Calculations on non-crystalline AlTaO<sub>x</sub> (Al:Ta = 60:40) with DFT-r2SCAN (remark: a learned potential made the glass) yield a static k value of 10.5.
Calculations on non-crystalline SiZrBO<sub>x</sub> (Si:Zr:B = 56:23:21) with DFT-r2SCAN (remark: a learned potential made the glass) yield a static k value of 6.26.
Calculations on amorphous Si63B25Zn12 oxide with DFT-r2SCAN (remark: a learned potential made the glass) yield a static k value of 4.77.
Calculations on non-crystalline ZnGaSiO<sub>x</sub> (Zn:Ga:Si = 72:21:7) with DFT-r2SCAN (remark: a learned potential made the glass) yield a static k value of 11.0.
Calculations on amorphous B56La37Si7 oxide with DFT-r2SCAN (remark: a learned potential made the glass) yield a static k value of 11.7.
Calculations on non-crystalline Si-O-N (N/(N+O) = 0.65) with DFT-r2SCAN (remark: a learned potential made the glass) yield a static k value of 6.71.
Calculations on amorphous Si52Al29Y19 oxide with DFT-r2SCAN (remark: a learned potential made the glass) yield a static k value of 7.78.
Calculations on non-crystalline silicon aluminum oxide (Al/(Si+Al) = 0.17) with DFT-r2SCAN (remark: a learned potential made the glass) yield a static k value of 4.25.